Calculated properties

At the ωB97X-D3(BJ) level, the gas-phase reaction HfCl4 + SiH(OSiH3)3 → Hf(Si(OSiH3)3)Cl3 + HCl (second reactant: a molecular model of a hydride; surface modeled: silica) (remark: the new group bends back onto the metal, which a surface may not allow) shows an entropy of reaction at 298 K and 1 bar of -8.5 J/(mol K) and a ZPE contribution to the enthalpy of reaction of -8.4 kJ mol⁻¹. At the ωB97X-D3(BJ) level, the reaction of ScBr3 with SiHCl3 to form Sc(SiCl3)Br2 and HBr in the gas phase (remark: an atom bridges the metal and another atom in the product) shows an entropy of reaction at 298 K and 1 bar of -5.5 J/(mol K) and a ZPE contribution to the enthalpy of reaction of -8.3 kJ mol⁻¹. According to ωB97X-D3(BJ), the gas-phase protolysis Pt(CH3)3Cp + CH3C(O)OH → Pt(CH3C(O)O)(CH3)2Cp + CH4 has an entropy of reaction at 298 K and 1 bar of -43.9 J/(mol K) and a ZPE contribution to the enthalpy of reaction of -4.4 kJ mol⁻¹. According to ωB97X-D3(BJ), the gas-phase abstraction Ti(CH3)2Cp2 + O → Ti(CH2)(CH3)Cp2 + OH has an entropy of reaction at 298 K and 1 bar of 30.6 J/(mol K) and a ZPE contribution to the enthalpy of reaction of -11.9 kJ mol⁻¹. At the PBE0-D3(BJ) level, the gas-phase reaction AlMeCl2 + H2O → AlCl2(OH) + CH4 (remark: not checked against measurements) shows a reaction entropy at 298 K and 1 bar of -22 J/(mol K). According to ωB97X-D3(BJ), the gas-phase reaction Si(OCH3)4 + HCl → SiCl(OCH3)3 + CH3OH has an entropy of reaction at 298 K and 1 bar of 19.5 J/(mol K) and a ZPE contribution to the enthalpy of reaction of 9.5 kJ mol⁻¹. At the ωB97X-D3(BJ) level, the gas-phase ligand exchange Ti(CH3)2Cp2 + SiH3N(CH3)2 → Ti(N(CH3)2)(CH3)Cp2 + SiH3CH3 shows an entropy of reaction at 298 K and 1 bar of -25.8 J/(mol K) and a ZPE contribution to the enthalpy of reaction of 3.1 kJ mol⁻¹. At the ωB97X-D3(BJ) level, the gas-phase reaction BCl2CH3 + HCl → BCl3 + CH4 shows an entropy of reaction at 298 K and 1 bar of -19.2 J/(mol K) and a ZPE contribution to the enthalpy of reaction of 6.7 kJ mol⁻¹. At the ωB97X-D3(BJ) level, the gas-phase reaction HfCp2Cl2 + SiH3OH → Hf(OSiH3)CpCl2 + CpH (second reactant: a molecular model of a lone silanol, in its smallest model; surface modeled: silica) shows an entropy of reaction at 298 K and 1 bar of 28.8 J/(mol K). At the ωB97X-D3(BJ) level, the gas-phase ligand exchange Ni(Me-amd)2 + AlH3 → NiH(Me-amd) + AlH2(Me-amd) (Me-amd: N,N'-dimethylacetamidinate) shows an entropy of reaction at 298 K and 1 bar of 59.8 J/(mol K) and a ZPE contribution to the enthalpy of reaction of 1.9 kJ mol⁻¹. According to ωB97X-D3(BJ), the gas-phase reaction MoF6 + CH3OH → Mo(CH3O)F5 + HF has an entropy of reaction at 298 K and 1 bar of 2.4 J/(mol K). At the ωB97X-D3(BJ) level, the gas-phase silylation MoH2(EtCp)2 + SiH4 → MoH2(EtCp)(SiH3) + EtCpH (EtCpH: 1-ethylcyclopentadiene) (remark: an atom bridges the metal and another atom in the product) shows an entropy of reaction at 298 K and 1 bar of 80.0 J/(mol K) and a ZPE contribution to the enthalpy of reaction of -4.2 kJ mol⁻¹. According to ωB97X-D3(BJ), the insertion reaction WOCl4 + SiHCl → WO(SiHCl2)Cl3 in the gas phase has an entropy of reaction at 298 K and 1 bar of -160.2 J/(mol K) and a ZPE contribution to the enthalpy of reaction of 11.3 kJ mol⁻¹. According to ωB97X-D3(BJ), the gas-phase reaction MoO2(acac)2 + C6H5OH → MoO2(OC6H5)(acac) + Hacac (second reactant: a molecular model of a phenolic hydroxyl; surface modeled: an oxidised carbon mask, or a resist; Hacac: acetylacetone (enol), acac: acetylacetonate) has an entropy of reaction at 298 K and 1 bar of 16.2 J/(mol K) and a ZPE contribution to the enthalpy of reaction of 0.2 kJ mol⁻¹. At the ωB97X-D3(BJ) level, the ligand redistribution SiF4(g) + SiCl(CH3)3(g) → SiClF3(g) + SiF(CH3)3(g) shows an entropy of reaction at 298 K and 1 bar of 13.7 J/(mol K) and a ZPE contribution to the enthalpy of reaction of -1.3 kJ mol⁻¹. At the ωB97X-D3(BJ) level, the protolytic ligand substitution of HfF4(g) with (CH3)2NNH2(g) that produces Hf(CH3N(CH3)NH)F3(g) and releases HF(g) shows an entropy of reaction at 298 K and 1 bar of -21.3 J/(mol K) and a ZPE contribution to the enthalpy of reaction of -8.9 kJ mol⁻¹. According to ωB97X-D3(BJ), the gas-phase silylation Hf(N(CH3)2)3Cp + SiH4 → Hf(N(CH3)2)2(SiH3)Cp + HN(CH3)2 has an entropy of reaction at 298 K and 1 bar of 33.3 J/(mol K) and a ZPE contribution to the enthalpy of reaction of 11.5 kJ mol⁻¹. According to ωB97X-D3(BJ), the gas-phase protolysis Pt(acac)2 + (CH3)2NNH2 → Pt(CH3N(CH3)NH)(acac) + Hacac (Hacac: acetylacetone (enol), acac: acetylacetonate) has an entropy of reaction at 298 K and 1 bar of 24.9 J/(mol K) and a ZPE contribution to the enthalpy of reaction of -1.2 kJ mol⁻¹. According to ωB97X-D3(BJ), the gas-phase reaction Hf(CH3O)3Cp + SiH(NH2)3 → HfH(CH3O)3 + Si(NH2)3(cyclo[CHCHCHCHCH]) (second reactant: a molecular model of a hydride on nitride; surface modeled: silicon nitride) has an entropy of reaction at 298 K and 1 bar of 21.7 J/(mol K). At the ωB97X-D3(BJ) level, the gas-phase reaction Al(C2H5)2(NH2) + NH3 → Al(C2H5)(NH2)2 + C2H6 shows an entropy of reaction at 298 K and 1 bar of 10.1 J/(mol K) and a ZPE contribution to the enthalpy of reaction of 3.0 kJ mol⁻¹. According to ωB97X-D3(BJ), the protolytic ligand substitution of MoBr4(g) with HN(CH3)2(g) that produces Mo(N(CH3)2)Br3(g) and releases HBr(g) has an entropy of reaction at 298 K and 1 bar of -2.5 J/(mol K) and a ZPE contribution to the enthalpy of reaction of -13.5 kJ mol⁻¹. According to ωB97X-D3(BJ), the gas-phase protolysis Ti(CH3)Cl3 + H2O2 → Ti(OOH)Cl3 + CH4 has an entropy of reaction at 298 K and 1 bar of -25.8 J/(mol K) and a ZPE contribution to the enthalpy of reaction of 3.6 kJ mol⁻¹. At the ωB97X-D3(BJ) level, the gas-phase reaction Cu(iPr-amd) + Al(C2H5)3 → Cu(C2H5) + Al(iPr-amd)(C2H5)2 (iPr-amd: N,N'-diisopropylacetamidinate) shows an entropy of reaction at 298 K and 1 bar of -18.1 J/(mol K) and a ZPE contribution to the enthalpy of reaction of 5.3 kJ mol⁻¹. At the ωB97X-D3(BJ) level, the gas-phase reaction MoOF4 + CH3OH → MoO(CH3O)F3 + HF shows an entropy of reaction at 298 K and 1 bar of -7.0 J/(mol K).